When a Si vacancy with added H near the interface of SiO2 on the polar faces of 4H-SiC (3.2 Å into the 4H-SiC from interface 1, the Si face, (0001), of 4H-SiC against SiO2) is calculated with r²SCAN (remark: one site in one model; a metastable level in HSE06; a broken-symmetry spin state; the same calculation in HSE06 missed its lab check), the 0/-1 trap level above the valence band edge of 4H-SiC is 0.97 eV.